Calculated properties

* Au₃In₃Ni₄ (space group P2/m): HSE06 calculated E_gap 0.0 eV